Simulation summary

r2SCAN+rVV10 gives atomic N adsorbed on InP(100)-(2×2), ending in P dimers with one H each (coverage 0.72 per nm²) (remark: at best metastable, as a reacted form is lower in r2SCAN+rVV10) a shortest N(adsorbate)-In(surface) bond length of 2.22 angstrom and a shortest N(adsorbate)-P(surface) bond length of 1.62 angstrom.